Simulation summary

Formula, Symmetry, Case, Method, Remark, Maximum zone-center phonon frequency (no LO-TO splitting) [cm⁻¹]
Be4Se3O, P-43m, [110] axis strained uniaxially by +1%, DFT (LDA), without LO-TO splitting, 657